Within RPBE at r²SCAN's lattice, N on a lattice site in Si (C3v-symmetric defect, net charge -1) is found to have a mean distance from N to 3 Si neighbours (for the defect's N, 64-site cell, one k-point) of 1.851 Å.